Simulation summary

crystal, space group, system, functional, remark, energy of formation [eV per atom], measured
orthorhombic HgCl2 (mercuric chloride), #62, -, r2SCAN+D4, doubtful: it includes the strain energy of another functional's geometry, -0.79, formation enthalpy -224 kJ/mol (298 K)
tetragonal UPt2Ge2, #129, -, r2SCAN, doubtful: it includes the strain energy of another functional's geometry, -0.71, -
tetragonal Sr2Zn3Ga4Si, #115, -, AM05, doubtful: it includes the strain energy of another functional's geometry, -0.34, -
La2YO2, I4/mmm, -, MACE-MPA-0 (machine-learned potential), -, -2.20, -
LaPtSn2, P21/m, -, SevenNet-0 (machine-learned potential), -, -0.89, -
monoclinic LiCdI3, #12, -, SCAN, doubtful: it includes the strain energy of another functional's geometry, -1.07, -
Pb2Zn5S7, R3m, -, r2SCAN+rVV10, -, -0.83, -
Mg2AlNbO6, Fm-3m, -, revTPSS, -, -2.35, -
rhombohedral BaSrPBr, #160, -, RPA@r2SCAN, -, -1.84, -
cubic MgNbOsAl, #216, -, vdW-DF, -, -0.35, -
tetragonal Nb4Ru5Al, #123, -, SCAN, doubtful: it includes the strain energy of another functional's geometry, -0.40, -
Li2RhO3, Immm, -, r2SCAN, -, -1.61, -
monoclinic Sn3Hg3Se2Te4, #12, "50% unlike-species pairs, C2/m ordering", PET-OMAD-S (machine-learned potential), -, -0.22, -
Hg2BeTe3, I4/mmm, -, HSE06, -, 0.07, -
tetragonal CsRbSnI6, #131, -, vdW-DF2, -, -1.19, -
tetragonal MnFe3S4, #111, -, r2SCAN, -, -0.59, -